IrB2 in Pmmn | rSCAN | near-Fermi-level density of states (DOS, window half-width ≈ 0.2 eV) 0.263 states/eV per atom
TaNb2Au6 in R-3m, rhombohedral, 6 GPa | OFR2 | near-Fermi-level density of states (DOS, window half-width ≈ 0.2 eV) 0.279 states/eV per atom
Sn3Cu2In in P-6m2, on the lattice of Ag3Cu2In | r²SCAN | near-Fermi-level density of states (DOS, window half-width ≈ 0.2 eV) 0.355 states/eV per atom | intraband plasma frequency ω_p (isotropic average) 9.011 eV | in-plane Drude plasma frequency 10.01 eV | free-carrier plasma energy in the c direction 6.589 eV | direction-averaged ρλ 7.995 10⁻¹⁶ Ω m² | in-plane ρλ product 7.037 10⁻¹⁶ Ω m²
Ni7Ge in Fm-3m, cubic, +3.6% (001) biaxial strain | r2SCAN+rVV10 | near-Fermi-level density of states (DOS, window half-width ≈ 0.2 eV) 0.921 states/eV per atom | spin polarisation in the vicinity of the Fermi level -60.00 % | maximum local spin moment 0.835 Bohr magnetons | strain energy per atom 20.46 meV/atom | ⟨σ_∥⟩ (tension positive) 7.623 GPa
Ta2V3Co in R-3m | LDA (VWN) | near-Fermi-level density of states (DOS, window half-width ≈ 0.2 eV) 1.206 states/eV per atom
BaCu2B2 in I4/mmm, tetragonal | AM05 | near-Fermi-level density of states (DOS, window half-width ≈ 0.2 eV) 0.347 states/eV per atom
Ca2PdAu in Fm-3m, cubic, +1% equibiaxial strain in (110), other strain components zero | MS2 | near-Fermi-level density of states (DOS, window half-width ≈ 0.2 eV) 0.438 states/eV per atom | mean magnitude of the group velocity on the Fermi surface 7.246 10⁵ m/s | strain energy per atom 1.777 meV/atom | ⟨σ_∥⟩ (tension positive) 1.190 GPa
CoNiAg4 in P4/mmm, tetragonal | LDA | near-Fermi-level density of states (DOS, window half-width ≈ 0.2 eV) 0.974 states/eV per atom | spin polarisation in the vicinity of the Fermi level -49.18 % | maximum local spin moment 1.710 Bohr magnetons
Ti6Zn2C in P-62m, hexagonal | r²SCAN | near-Fermi-level density of states (DOS, window half-width ≈ 0.2 eV) 1.136 states/eV per atom
Ga3AsBi2 in I-4m2, tetragonal, in the unit cell of Ga3AsSb2 | HSE | near-Fermi-level density of states (DOS, window half-width ≈ 0.2 eV) 0.009 states/eV per atom
LaYSbTe in R3m, rhombohedral | r2SCAN+SOC | near-Fermi-level density of states (DOS, window half-width ≈ 0.2 eV) 0.420 states/eV per atom | mean magnitude of the group velocity on the Fermi surface 6.295 10⁵ m/s
Zr4TiAg in P4/mmm, tetragonal | HSE | near-Fermi-level density of states (DOS, window half-width ≈ 0.2 eV) 0.878 states/eV per atom
CoNiGe4 in R-3m, rhombohedral, 5 GPa | HSE | near-Fermi-level density of states (DOS, window half-width ≈ 0.2 eV) 0.181 states/eV per atom
IrRh in R-3m | GGA-PBEsol | near-Fermi-level density of states (DOS, window half-width ≈ 0.2 eV) 1.129 states/eV per atom | mean magnitude of the group velocity on the Fermi surface 6.139 10⁵ m/s | isotropic shear modulus μ (Hill approximation) 211.2 GPa | Young's modulus (Voigt–Reuss–Hill average) 526.3 GPa | c11 660.1 GPa | c12 212.3 GPa
SrRu2GeAs in I4mm, tetragonal, +3% equibiaxial strain in (001), other strain components zero | HISS | near-Fermi-level density of states (DOS, window half-width ≈ 0.2 eV) 0.339 states/eV per atom | strain energy per atom 31.41 meV/atom | ⟨σ_∥⟩ (tension positive) 8.363 GPa
LaScIn2N4 in Cmmm, orthorhombic | rMS-RPBEl | near-Fermi-level density of states (DOS, window half-width ≈ 0.2 eV) 0.070 states/eV per atom
V3Al in Cmmm | LDA (VWN) | near-Fermi-level density of states (DOS, window half-width ≈ 0.2 eV) 1.244 states/eV per atom | mean magnitude of the group velocity on the Fermi surface 2.729 10⁵ m/s
ordered Zn0.5Cd0.5O in P4/mmm, tetragonal | r²SCAN | near-Fermi-level density of states (DOS, window half-width ≈ 0.2 eV) 0.046 states/eV per atom
MoPt2-type WPt2 | HSE | near-Fermi-level density of states (DOS, window half-width ≈ 0.2 eV) 0.431 states/eV per atom | mean magnitude of the group velocity on the Fermi surface 6.836 10⁵ m/s
Zr3Ti3Te4 in Amm2, +2% uniaxial strain along [100] | HSE06+D3(BJ) (remark: doubtful) | near-Fermi-level density of states (DOS, window half-width ≈ 0.2 eV) 0.302 states/eV per atom
HgCu4 in I4/m, tetragonal, -1% [110] uniaxial strain | r2SCAN+SOC | near-Fermi-level density of states (DOS, window half-width ≈ 0.2 eV) 0.275 states/eV per atom
La2PdSi3 in Pmm2, orthorhombic, +2% (001) biaxial strain | HSE | near-Fermi-level density of states (DOS, window half-width ≈ 0.2 eV) 0.273 states/eV per atom | strain energy per atom 8.624 meV/atom | ⟨σ_∥⟩ (tension positive) 3.174 GPa
Cu6MgAl in P-6m2, on the lattice of Cu6ZnAl | r²SCAN | near-Fermi-level density of states (DOS, window half-width ≈ 0.2 eV) 0.305 states/eV per atom
IrPt2Pd in P4/mmm, tetragonal, in the unit cell of CoPt2Pd | r2SCAN-L (remark: doubtful) | near-Fermi-level density of states (DOS, window half-width ≈ 0.2 eV) 1.708 states/eV per atom
FeCo2Ga in Fm-3m, -1.5% uniaxial strain along [111] | SCAN+rVV10 | near-Fermi-level density of states (DOS, window half-width ≈ 0.2 eV) 0.304 states/eV per atom | mean magnitude of the group velocity on the Fermi surface 5.810 10⁵ m/s | spin polarisation in the vicinity of the Fermi level 27.03 % | maximum local spin moment 2.870 Bohr magnetons | strain energy per atom 3.210 meV/atom | uniaxial tensile stress (negative in compression) -6.157 GPa
MgIrAgAl in F-43m, cubic | MS2 | near-Fermi-level density of states (DOS, window half-width ≈ 0.2 eV) 0.349 states/eV per atom | mean magnitude of the group velocity on the Fermi surface 8.534 10⁵ m/s
Ti2NbC in C2/m, monoclinic | optB88-vdW | near-Fermi-level density of states (DOS, window half-width ≈ 0.2 eV) 0.884 states/eV per atom | mean magnitude of the group velocity on the Fermi surface 2.978 10⁵ m/s
TiTaCo2Si2 in Amm2, orthorhombic, -3.6% equibiaxial strain in (010), other strain components zero | MS1 | near-Fermi-level density of states (DOS, window half-width ≈ 0.2 eV) 0.642 states/eV per atom | strain energy per atom 47.65 meV/atom | ⟨σ_∥⟩ (tension positive) -17.41 GPa
Os2N in P6_3/mmc, hexagonal | HSEsol | near-Fermi-level density of states (DOS, window half-width ≈ 0.2 eV) 0.555 states/eV per atom
CaLaZn4 in Imm2 | HSE | near-Fermi-level density of states (DOS, window half-width ≈ 0.2 eV) 0.580 states/eV per atom
PbHgSeTe in P-6m2, hexagonal, in the unit cell of SnHgSeTe | optB88-vdW | near-Fermi-level density of states (DOS, window half-width ≈ 0.2 eV) 0.161 states/eV per atom
LaNiGa3 in I4mm, tetragonal | r²SCAN | near-Fermi-level density of states (DOS, window half-width ≈ 0.2 eV) 0.468 states/eV per atom | intraband plasma frequency ω_p (isotropic average) 4.799 eV | in-plane Drude plasma frequency 4.934 eV | free-carrier plasma energy in the c direction 4.518 eV | direction-averaged ρλ 13.08 10⁻¹⁶ Ω m² | in-plane ρλ product 12.49 10⁻¹⁶ Ω m²